We ran rev-vdW-DF2 on monoclinic Hf2VSe4Te2 (Cm) and found that its volume is 25.0 Å³/atom.